We ran DFT (r2SCAN) on the 193Ir nuclear gamma resonance (NGR) spectrum of TmIr₃B₂ in P6/mmm and found that its Ir isomer shift relative to Ir metal is 0.02 mm/s.
When the 193Ir nuclear gamma resonance (NGR) spectrum of Mg₂Ir₃Ge in R3̄m is calculated with DFT (r2SCAN), the Ir isomer shift relative to Ir metal is 0.16 mm/s.
We ran DFT (r2SCAN) on the 193Ir Mössbauer spectrum of Ca8Ir2Pd in Cm and found that its Ir isomer shift relative to Ir metal is 2.23 mm/s.
When the 193Ir Mössbauer spectrum of NpRhIr2B2 in Cmmm is calculated with DFT (r2SCAN), the Ir isomer shift relative to Ir metal is 0.15 mm/s.
When the 193Ir nuclear gamma resonance (NGR) spectrum of CaIr₃Si₂ in P6/mmm is calculated with DFT (r2SCAN), the Ir isomer shift relative to Ir metal is -0.14 mm/s.
When the 193Ir nuclear gamma resonance (NGR) spectrum of Mg₈Ir₂Bi in Cm is calculated with DFT (r2SCAN), the Ir isomer shift relative to Ir metal is 0.70 mm/s.
We ran DFT (r2SCAN) on the 193Ir Mössbauer spectrum of YNi2IrB in P4/mmm and found that its Ir isomer shift relative to Ir metal is 0.94 mm/s.
We ran DFT (r2SCAN) on the 193Ir nuclear gamma resonance (NGR) spectrum of Sr₂IrZn₆ in P3̄m1 and found that its Ir isomer shift relative to Ir metal is 0.07 mm/s.
When the 193Ir nuclear gamma resonance (NGR) spectrum of NiIr₂Se₄ in Fd3̄m is calculated with DFT (r2SCAN), the Ir isomer shift relative to Ir metal is -0.52 mm/s.
When the 193Ir Mössbauer spectrum of Y2Ir2Cu in Immm is calculated with DFT (r2SCAN), the Ir isomer shift relative to Ir metal is 1.74 mm/s.
We ran DFT (r2SCAN) on the 193Ir nuclear gamma resonance (NGR) spectrum of NbNiIrGa in I4̄m2 and found that its Ir isomer shift relative to Ir metal is 0.81 mm/s.
We ran DFT (r2SCAN) on the 193Ir Mössbauer spectrum of TaNbIr2 in P4/mmm and found that its Ir isomer shift relative to Ir metal is 1.00 mm/s.
We ran DFT (r2SCAN) on the 193Ir nuclear gamma resonance (NGR) spectrum of Nd₂Ir₂O₇ (neodymium iridate) in Fd3̄m and found that its Ir isomer shift relative to Ir metal is -1.25 mm/s.
When the 193Ir nuclear gamma resonance (NGR) spectrum of Sr₃Fe₂IrO₉ in P3̄m1 is calculated with DFT (r2SCAN), the Ir isomer shift relative to Ir metal is 0.79 mm/s.
When the 193Ir nuclear gamma resonance (NGR) spectrum of NiRuIr₂ in P4/mmm is calculated with DFT (r2SCAN), the Ir isomer shift relative to Ir metal is 0.66 mm/s.
When the 193Ir Mössbauer spectrum of Ba2IrN2 in I4/mmm is calculated with DFT (r2SCAN), the Ir isomer shift relative to Ir metal is 3.06 mm/s.
We ran DFT (r2SCAN) on the 193Ir Mössbauer spectrum of YMg3Ir in P21/m and found that its Ir isomer shift relative to Ir metal is 1.34 mm/s.
We ran DFT (r2SCAN) on the 193Ir nuclear gamma resonance (NGR) spectrum of HfIrGa in Pnma and found that its Ir isomer shift relative to Ir metal is 1.41 mm/s.
We ran DFT (r2SCAN) on the 193Ir Mössbauer spectrum of IrPtZn5 in P4/mmm and found that its Ir isomer shift relative to Ir metal is 0.38 mm/s.
We ran DFT (r2SCAN) on the 193Ir Mössbauer spectrum of AuIrS2 in R-3m and found that its Ir isomer shift relative to Ir metal is -0.42 mm/s.
We ran DFT (r2SCAN) on the 193Ir Mössbauer spectrum of ScIr3B in Pm-3m and found that its Ir isomer shift relative to Ir metal is -0.42 mm/s.
When the 193Ir nuclear gamma resonance (NGR) spectrum of C15 UIr₂ is calculated with DFT (r2SCAN), the Ir isomer shift relative to Ir metal is 1.17 mm/s.
We ran r²SCAN+rVV10 on the 193Ir nuclear gamma resonance (NGR) spectrum of La₄IrTe₂S in P2/m and found that its Ir isomer shift relative to Ir metal is 3.56 mm/s.
We ran r²SCAN+rVV10 on the 193Ir nuclear gamma resonance (NGR) spectrum of IrCl₄F₆ in P2₁/c and found that its Ir isomer shift relative to Ir metal is 0.31 mm/s.
We ran DFT (r2SCAN) on the 193Ir nuclear gamma resonance (NGR) spectrum of CrTiIrO₆ in P4₂nm and found that its Ir isomer shift relative to Ir metal is -0.41 mm/s.
When the 193Ir nuclear gamma resonance (NGR) spectrum of TiRhIr₆ in Fm3̄m is calculated with DFT (r2SCAN), the Ir isomer shift relative to Ir metal is 0.44 mm/s.
When the 193Ir Mössbauer spectrum of Sr2Ir2GaSi in P4mm is calculated with DFT (r2SCAN), the Ir isomer shift relative to Ir metal is -0.12 mm/s.
We ran DFT (r2SCAN) on the 193Ir nuclear gamma resonance (NGR) spectrum of La₂IrAgGa in P2₁/m and found that its Ir isomer shift relative to Ir metal is 1.98 mm/s.
When the 193Ir Mössbauer spectrum of IrGa5 in I4/mcm is calculated with DFT (r2SCAN), the Ir isomer shift relative to Ir metal is -0.36 mm/s.
When the 193Ir nuclear gamma resonance (NGR) spectrum of Ni₂IrSb₆ in P3̄1m is calculated with DFT (r2SCAN), the Ir isomer shift relative to Ir metal is -0.59 mm/s.
We ran r²SCAN+rVV10 on the 193Ir nuclear gamma resonance (NGR) spectrum of Ag₂PbIrCl₈ in P2/m and found that its Ir isomer shift relative to Ir metal is -1.50 mm/s.
When the 193Ir Mössbauer spectrum of Ca2Ru3Ir2B4 in Fmmm is calculated with DFT (r2SCAN), the Ir isomer shift relative to Ir metal is 0.01 mm/s.